{"formula": "bare (001)-oriented C54 TiSi2 compared to amorphous SiO2 having 4.1 OH sites per square nanometer", "case": "initial uptake of HfCl4 after the inhibitor ethanol (100 Pa; a full layer wherever it stays), precursor partial pressure 10 Pa", "xc": "transition-state theory on optB88-vdW//r2SCAN+rVV10 (no better than guessing on published processes)", "remark": "r2SCAN+rVV10 missed its lab check on sticking probabilities; first steps on ideal surfaces, not a film's selectivity; one patch of a glass that a learned potential made; the limits are for a further step that takes 1 s or no time; the slab has a lower form; this approach missed its lab check on selectivity; uptake on TiSi2(001) is rough", "lower bound on log10 of the TiSi2(001):SiO2 uptake-rate ratio at 150 °C": -22.0, "lower bound on log10 of the TiSi2(001):SiO2 uptake-rate ratio at 250 °C": -21.2, "lower bound on log10 of the TiSi2(001):SiO2 uptake-rate ratio at 350 °C": -20.5, "upper bound on log10(r_TiSi2(001)/r_SiO2) at 150 °C": -9.0, "upper bound on log10(r_TiSi2(001)/r_SiO2) at 250 °C": -8.1, "upper bound on log10(r_TiSi2(001)/r_SiO2) at 350 °C": -7.4}